| Formula | Space group | Method | Result |
|---|---|---|---|
| Ac4BiBrO4 | C2/m | HSE | theoretical smallest valence-to-conduction band separation at the same k-point 0.59 eV |
| Nb2O3Ta | P4/mmm | r²SCAN | volume per atom 12.5 Å3/atom |